* InAs (F-43m) with Zn on 1.56% of the In sites (2.8×10²⁰ cm⁻³), periodic array of neutral dopants, at the undoped r2SCAN+rVV10 lattice, no spin-orbit coupling: DFT (r2SCAN) (remark: not checked against measurements) dopant-induced VB edge shift (host-core reference) 0.029 eV, valence-band-edge spectral weight after doping 99 %, zinc character of the valence band edge 0.8 %, change in CBM energy due to doping, with the host atom cores as reference 0.028 eV, CBM spectral weight 100 %, Zn character of the CBM 0.6 %
* the gas-phase dissociation HO2 → OH + O, parent molecule: hydroperoxyl radical: PBE0-D3(BJ)//ωB97X-D3(BJ) (remark: not checked against measurements) bond strength (BDE, 0 K) 2.89 eV